Simulation summary

Mg3Ag4Zn4 in #139 was studied in DFT-r2SCAN, where its Ag 4d orbital occupancy per atom equals 9.9, its centre of gravity of the occupied Ag 4d states with respect to the Fermi energy equals -5.50 eV, its Zn 3d orbital occupancy per atom equals 10 and its centre of gravity of the occupied Zn 3d states with respect to the Fermi energy equals -7.82 eV.
Within DFT-r2SCAN, TiSnSe in #129 is found to have a 400–700 nm absorption cross section per volume of a sphere in water in the small-particle limit of 8.0 μm²/μm³ and a 700–1350 nm absorption cross section per volume of a sphere in water in the small-particle limit of 3.6 μm²/μm³.
Within r2SCAN+U+rVV10, K3Ti2Cl9 in #36 is found to have a mean atoms-in-molecules (AIM) basin volume for K of 22.3 Å3, a mean atoms-in-molecules (AIM) basin volume for Ti of 9.4 Å3 and a mean atoms-in-molecules (AIM) basin volume for Cl of 30.8 Å3.
V4WMo3 in #47 was studied in DFT-r2SCAN, where its ρλ figure of merit along the worst transport axis equals 7.71 ×10⁻¹⁶ Ω m².
Within r2SCAN+rVV10, Rb2Pb2Se2S in C2/m is found to have an E_form of -0.88 eV atom⁻¹.
Lu2MnTiO6 in #14 was studied in r2SCAN+U, where its a-axis hole mass mh,a equals 3.3 m_e and its hole effective mass along the b axis equals 45 m_e.
Within DFT-r2SCAN, Sc11Rh4Al9 in #65 is found to have a bandwidth of hyperbolic dispersion of 0.00 eV and an interband ε2 averaged over 800–2500 nm of 38.
Within DFT-r2SCAN, MgZnNI in Pnma is found to have a shortest Zn–N bond length of 1.87 Å, a shortest Mg–N bond length of 2.05 Å and a shortest Mg–I bond length of 2.95 Å.
La4ZnIn3 in P4/mmm was studied in DFT-r2SCAN, where its incompressibility equals 50 GPa.
Within DFT-r2SCAN, Cs3PuO4(OH)2·3H2O in #15 is found to have a Pugh's ductility index (B/G) of 2.26, a compressional wave velocity of 2.99 km s⁻¹, a sound velocity vT (shear mode) of 1.58 km s⁻¹, an average sound velocity of 1.76 km s⁻¹, a Debye temperature of 219 K and a κph,min of 0.60 W/m·K.
Within DFT-r2SCAN, Ti2CoCu in #123 is found to have a ρλ figure of merit along the worst transport axis of 15.0 ×10⁻¹⁶ Ω m² and a degree of spin polarization of the current of -54 %.
V2O3F3 in #8 was studied in r2SCAN+U+rVV10, where its Pugh's ductility index (B/G) equals 1.57, its compressional wave velocity equals 5.48 km s⁻¹, its sound velocity vT (shear mode) equals 3.22 km s⁻¹, its average sound velocity equals 3.57 km s⁻¹, its Debye temperature equals 470 K and its κph,min equals 1.3 W/m·K.
Mg12InGa3 in #123 was studied in DFT-r2SCAN, where its unscreened free-carrier plasma energy ħω_p equals 7.45 eV, its minimum Drude plasma frequency over polarization directions equals 7.32 eV, its ħω of the lowest plasmon equals 11.99 eV, its negative of the ratio of the real to the imaginary part of the permittivity at 633 nm equals 1.6, its solar absorptivity of the opaque material equals 18 % and its visible transmittance T_vis at a film thickness of 10 nm equals 18 %.
SrHfZn4 in #191 was studied in DFT-r2SCAN, where its incompressibility equals 68 GPa.
Within r2SCAN+U, Ba2AmWO6 in #12 is found to have a me*[010] of 1.4 m_e, a conduction-band effective mass along a of 1.5 m_e and an effective electron mass along c* of 15 m_e.
Within DFT-r2SCAN, RbInHfF6 in #163 is found to have a shortest Hf–F bond length of 2.00 Å, a shortest In–F bond length of 2.74 Å and a shortest Rb–F bond length of 2.93 Å.
Within DFT-r2SCAN, Hf2ZrNiPt2Al3 in #38 is found to have a shortest Ni–Al bond length of 2.45 Å, a shortest Pt–Al bond length of 2.71 Å, a shortest Hf–Pt bond length of 2.78 Å and a shortest Zr–Pt bond length of 2.81 Å.
LiMn3F7 in #63 was studied in DFT-HSE06, where its largest magnitude of the magnetisation integrated over one Mn-centred atomic sphere equals 4.35 μ_B.
C10H18CoN2O8 in #14 was studied in DFT-HSE06, where its computed smallest direct band-gap energy Eg,dir equals 4.33 eV.
Within DFT-r2SCAN, RbGdF4 in #123 is found to have a hole eff. mass (ab plane) of 1.9 m_e.
Within r2SCAN shifted to the HSE06 gap+SOC, Tl3Bi(AsO4)2 in #164 is found to have a long-wavelength refractive index of 2.15, an electronic part of the relative permittivity (εel) of 4.61, an index of refraction at 589 nm of 2.24, a long-wavelength birefringence of 0.056, a birefringence at a wavelength of 589 nm of 0.072 and an Abbe number of 16.
Within DFT-r2SCAN, YNiIn5 in #123 is found to have an Y 4d partial density of states at the Fermi level per eV per Y atom of 0.54, a Ni 3d partial density of states at the Fermi level per eV per Ni atom of 0.54, an In 5s partial density of states at the Fermi level per eV per In atom of 0.096 and an In 5p partial density of states at the Fermi level per eV per In atom of 0.27.
Within DFT-r2SCAN, ScTa3Ru4 in #47 is found to have a volumetric mass density of 13 g/cm³.
ScAl in #55 was studied in DFT-r2SCAN, where its interband part of Im ε(ω) at a photon energy of 3 eV equals 13 and its interband part of Im ε(ω) at a photon energy of 5 eV equals 7.4.
Within DFT-r2SCAN, Sc6VBi2 in #189 is found to have a total magnetic moment per atom of 0.00 μB/atom.
Within DFT-r2SCAN, La2CuSnO6 in #11 is found to have a shortest Cu–O bond length of 1.96 Å, a shortest Sn–O bond length of 2.04 Å and a shortest La–O bond length of 2.36 Å.
Pt2Te4Cl in R-3m was studied in r2SCAN+rVV10, where its Pt 5d partial density of states at the Fermi level per eV per Pt atom equals 0.078, its Te 5s partial density of states at the Fermi level per eV per Te atom equals 0.009, its Te 5p partial density of states at the Fermi level per eV per Te atom equals 0.31 and its Cl 3p partial density of states at the Fermi level per eV per Cl atom equals 0.19.
Within DFT-r2SCAN, MgTi in #67 is found to have a reflectance (λ = 450 nm) of 65 %, a reflectance (λ = 550 nm) of 67 %, a reflectance (λ = 633 nm) of 62 % and a reflectance (λ = 650 nm) of 62 %.
Within r2SCAN+U, CaVMoO6 in Cc is found to have a conduction-band effective mass of 9.40 m_e.
Ta2TeSe2 in C2/m was studied in r2SCAN+rVV10, where its shortest Ta–Se bond length equals 2.56 Å and its shortest Ta–Te bond length equals 2.80 Å.
PrPdSb2 in #129 was studied in r2SCAN+rVV10, where its E_form equals -0.95 eV atom⁻¹.
Y2InCl7 in #62 was studied in r2SCAN+rVV10, where its me*[010] equals 0.87 m_e, its conduction-band effective mass along c equals 1.9 m_e and its conduction-band effective mass along a equals 11 m_e.